Formula  Space group  System  Method  Calculated energy gap [eV]  expt.
(112̄0) SrZn₂ surface  P6/mmm  11.1 Å thick film  MVS  0.00  -
Fe₂Co₃Pt₅  P4/mmm  -  hybrid DFT (HSE06)  0.00  -
GeSi₅C₂  P3m1  -  HSEsol  0.00  -
(010) Ta₃W₃Mo₂ surface  Immm  11.3 Å thick film  hybrid DFT (HSE06)  0.00  -
(100) MnCo₅Zn₂ surface  I4/mmm  6.0 Å thick film  DFT (r2SCAN)  0.00  -
Pt₂Ag₅  -  (100)-cut slab, ~9 Å thick ({310} of the parent cubic lattice), outermost Ag replaced by Hg  v2-sregTM  0.00  -
Sc₂Si₃Ge₃  C2/m  -  DFT (r2SCAN)  0.00  -
(100) ZrSnO₄ surface  I4̄m2  9.9 Å thick film  hybrid DFT (HSE06)  4.05  -
Hf₂ZrIn₃  Cmmm  -  hybrid DFT (HSE06)  0.00  -
AlB2-type HfB2  P6/mmm  (10-11) surface, 19.2 Å film  hybrid DFT (HSE06)  0.00  bulk HfB2 (P6/mmm): band gap = 0 eV (a metal, no gap)
Ba₂Sr₃SnS₆  C2  -  PBE0  3.44  -
(112̄0) KPF₆ surface  R3̄  14.6 Å thick film  r2SCAN+D3(BJ)-ATM  8.59  -
(101̄1) AgIn₁₂Bi₆ surface  R3̄  16.2 Å thick film  DFT (r2SCAN)  0.00  -
(100) ZrIrPtZn surface  I4̄m2  10.2 Å thick film  DFT (PBEsol)  0.00  -
(010) HfW₃C₄ surface  C2/m  4.7 Å thick film  HSEsol+SOC  0.00  -
(100) AgHg₂BSe₄ surface  I4̄  8.6 Å thick film  hybrid DFT (HSE06)  1.39  -
(001) GeSi₂ surface  I4₁/amd  H-passivated thin film, t = 12.4 Å  hybrid DFT (HSE06)  1.54  -
(100) Mn₂Fe₅Al surface  I4/mmm  3.9 Å thick film  hybrid DFT (HSE06)  0.00  -
Sr5N2S2  C2/m  (010) surface, 7.3 Å film  hybrid DFT (HSE06)  1.35  -
Fe2NiGa  F-43m  (110) surface, 8.0 Å film  hybrid DFT (HSE06)  0.00  -
TiV₃C₂As₂  Cm  -  DFT (PBEsol)  0.00  -
RbBiF₆  R3̄  -  HISS  6.29  -
Ti₄Ni₃PtGe₄  P4̄3m  -  hybrid DFT (HSE06)  0.50  -
(100) Rb₂PdSe₂ surface  Immm  7.6 Å thick film  revTPSS  0.45  -
AcLaTl2Se4  P2/m  -  hybrid DFT (HSE06)  2.35  -
InSb₃S₂Te₄  Pm  -  HSEsol  0.65  -
GeBi₂Se₄  R3̄m  two-dimensional (2D) nanosheet, 2 monolayers  DFT (LDA)  0.32  -
DyRuAsO  P4/nmm  -  hybrid DFT (HSE06)  0.00  -
MnRhTe  -  (110)-cut slab, ~11 Å thick, indexed on the ordered crystal's axes, outermost Mn replaced by Fe  PBEsol+DMFT  0.00  -
(101̄0) Co₂Ga₂Ge surface  P3̄m1  3.4 Å thick film  DFT (r2SCAN)  0.00  -
Nb₂In₅  -  (100)-cut slab, roughly 10 Å in thickness, outermost In sites occupied by Ga  HSEsol  0.00  -
Ta₄CoAl  P4/mcc  -  hybrid DFT (HSE06)  0.00  -